- LaFe$_4$P$_2$ (lanthanum iron phosphide) (space group No. 136): r2SCAN meta-GGA maximum local moment m$_{max}$ 2.78 μB, saturation magnetization 1.17 T, modulus of the electron spin polarization P(E$_F$) 65 %, FM stabilisation energy against the most favourable competing order 36 meV per magnetic atom